{"formula": "tetragonal NiV", "sg": "P4/nmm, no. 129", "xc": "GGA-PBEsol", "electronic DOS in a window of about ±0.2 eV centered on the Fermi energy [states/eV per atom]": 0.856, "mean carrier speed at the Fermi energy [10⁵ m/s]": 2.690}
{"formula": "CoGaAl2", "sg": "Cmcm", "case": "-3% biaxial strain in the (010) plane, other dimensions held", "xc": "HSE", "electronic DOS in a window of about ±0.2 eV centered on the Fermi energy [states/eV per atom]": 0.204, "energy difference ΔE with respect to the unstrained lattice [meV atom⁻¹]": 21.40, "mean biaxial stress (tension positive) [GPa]": -9.011}
{"formula": "rhombohedral MoWN₂", "sg": "R3̄m, no. 166", "xc": "GGA-PBEsol", "electronic DOS in a window of about ±0.2 eV centered on the Fermi energy [states/eV per atom]": 0.753, "mean carrier speed at the Fermi energy [10⁵ m/s]": 5.058}
{"formula": "SbS", "sg": "F-43m", "xc": "LDA", "electronic DOS in a window of about ±0.2 eV centered on the Fermi energy [states/eV per atom]": 0.636, "mean carrier speed at the Fermi energy [10⁵ m/s]": 6.845, "total-energy difference E − E_P3̄m1 [meV atom⁻¹]": 534.8}
{"formula": "monoclinic Au₂Pd₆V", "sg": "C2/m, no. 12", "case": "[001]–[010] shear strain: +4.5%", "xc": "HSE", "electronic DOS in a window of about ±0.2 eV centered on the Fermi energy [states/eV per atom]": 0.373, "spin polarization ratio near the Fermi energy [%]": 20.94, "max. atomic spin moment m_s [μ_B]": 2.046}
{"formula": "rhombohedral HgNi₂AgSc₄", "sg": "R3̄m, no. 166", "xc": "r²SCAN", "electronic DOS in a window of about ±0.2 eV centered on the Fermi energy [states/eV per atom]": 0.671, "G_VRH [GPa]": 35.03, "VRH Young's modulus [GPa]": 94.23, "C11 [GPa]": 149.6, "C12 [GPa]": 79.96, "C13 [GPa]": 75.22}
{"formula": "Sc5PtAu4", "sg": "P4/mmm", "xc": "AM05", "electronic DOS in a window of about ±0.2 eV centered on the Fermi energy [states/eV per atom]": 0.778}
{"formula": "trigonal TaHfTiSe₆", "sg": "P3m1, no. 156", "xc": "r2SCAN+rVV10", "electronic DOS in a window of about ±0.2 eV centered on the Fermi energy [states/eV per atom]": 0.345, "G_VRH [GPa]": 26.68, "VRH Young's modulus [GPa]": 64.87, "C11 [GPa]": 128.2, "C12 [GPa]": 28.31, "C13 [GPa]": 10.51}
{"formula": "trigonal Cu₂Au₃", "sg": "P3̄m1, no. 164", "case": "+3.6% [112̄0] uniaxial strain", "xc": "HSEsol", "electronic DOS in a window of about ±0.2 eV centered on the Fermi energy [states/eV per atom]": 0.234}
{"formula": "hexagonal Ni₂Mn₃Y", "sg": "P6/mmm, no. 191", "xc": "GGA-PBEsol", "remark": "not the ground state", "electronic DOS in a window of about ±0.2 eV centered on the Fermi energy [states/eV per atom]": 1.341, "spin polarization ratio near the Fermi energy [%]": -8.50, "max. atomic spin moment m_s [μ_B]": 0.984}
{"formula": "Rh5Al3", "sg": "Cmmm", "case": "+2% biaxial strain in the (010) plane, other dimensions held", "xc": "r²SCAN", "electronic DOS in a window of about ±0.2 eV centered on the Fermi energy [states/eV per atom]": 0.570, "energy difference ΔE with respect to the unstrained lattice [meV atom⁻¹]": 16.23, "mean biaxial stress (tension positive) [GPa]": 9.060}
{"formula": "monoclinic AlCuTi₂", "sg": "P2₁/m, no. 11", "case": "-1.2% [100] uniaxial strain", "xc": "r²SCAN", "electronic DOS in a window of about ±0.2 eV centered on the Fermi energy [states/eV per atom]": 0.682, "energy difference ΔE with respect to the unstrained lattice [meV atom⁻¹]": 0.915, "applied uniaxial stress (σ > 0 for tension) [GPa]": -1.606}
{"formula": "orthorhombic BiBa₃As₄", "sg": "Immm, no. 71", "case": "+2.25% [001] uniaxial strain", "xc": "rVV10", "remark": "doubtful", "electronic DOS in a window of about ±0.2 eV centered on the Fermi energy [states/eV per atom]": 0.396}
{"formula": "B19 WIr", "sg": "Pmma", "case": "+2.25% shear strain between [001] and [100]", "xc": "r²SCAN", "electronic DOS in a window of about ±0.2 eV centered on the Fermi energy [states/eV per atom]": 0.592, "mean carrier speed at the Fermi energy [10⁵ m/s]": 5.648, "energy difference ΔE with respect to the unstrained lattice [meV atom⁻¹]": 4.010, "shear stress τ [GPa]": 3.881}
{"formula": "trigonal Ni₂PdFeMn₂", "sg": "P3m1, no. 156", "xc": "LDA", "electronic DOS in a window of about ±0.2 eV centered on the Fermi energy [states/eV per atom]": 1.174, "spin polarization ratio near the Fermi energy [%]": -24.71, "max. atomic spin moment m_s [μ_B]": 3.233}
{"formula": "Sc2Ru3Co", "sg": "R-3m", "case": "+2% uniaxial strain along [0001], other dimensions held", "xc": "GGA-PBEsol", "electronic DOS in a window of about ±0.2 eV centered on the Fermi energy [states/eV per atom]": 0.945, "spin polarization ratio near the Fermi energy [%]": -24.31, "max. atomic spin moment m_s [μ_B]": 0.540, "magnetocrystalline anisotropy energy (positive for an easy axis) [meV atom⁻¹]": 0.032, "MCA energy density (+ easy axis, − easy plane) [MJ/m³]": 0.327, "local orbital moment on the most magnetic species [μ_B]": 0.064}
{"formula": "CaGe2", "sg": "P42/mnm", "xc": "r²SCAN", "electronic DOS in a window of about ±0.2 eV centered on the Fermi energy [states/eV per atom]": 0.279}
{"formula": "Bi-IV", "sg": "Cmce", "case": "-2.25% biaxial strain in the (010) plane, other dimensions held", "xc": "HSEsol+SOC", "electronic DOS in a window of about ±0.2 eV centered on the Fermi energy [states/eV per atom]": 0.451}
{"formula": "orthorhombic GaZr₅HfSb₂", "sg": "Amm2, no. 38", "case": "-3% biaxial strain parallel to (001)", "xc": "LDA", "electronic DOS in a window of about ±0.2 eV centered on the Fermi energy [states/eV per atom]": 0.347}
{"formula": "tetragonal ZnNi₂Mo", "sg": "P4/mmm, no. 123", "xc": "LDA", "electronic DOS in a window of about ±0.2 eV centered on the Fermi energy [states/eV per atom]": 0.682, "mean carrier speed at the Fermi energy [10⁵ m/s]": 3.731}
{"formula": "YbAg2P2", "sg": "P-3m1", "case": "on the lattice of YbZn2P2", "xc": "mBEEF", "electronic DOS in a window of about ±0.2 eV centered on the Fermi energy [states/eV per atom]": 0.735}
{"formula": "tetragonal Co₄Fe₄N", "sg": "I4/mmm, no. 139", "case": "[110]–[001] shear strain: +2.4%", "xc": "LDA", "electronic DOS in a window of about ±0.2 eV centered on the Fermi energy [states/eV per atom]": 1.069, "spin polarization ratio near the Fermi energy [%]": -48.68, "max. atomic spin moment m_s [μ_B]": 2.334}
{"formula": "rhombohedral TcCaF₆", "sg": "R3̄, no. 148", "case": "-3% biaxial strain in (0001), no Poisson relaxation", "xc": "GGA-PBEsol", "remark": "doubtful: the average over energy may be far from the value at the Fermi level itself, and can even change the other way", "electronic DOS in a window of about ±0.2 eV centered on the Fermi energy [states/eV per atom]": 1.945}
{"formula": "NiAuAg3In", "sg": "P-6m2", "xc": "PBEsol+SOC", "electronic DOS in a window of about ±0.2 eV centered on the Fermi energy [states/eV per atom]": 0.442}